compound, symmetry, method, atomic volume [Å3/atom]
tetragonal KClF, I4/mmm, MS0, 22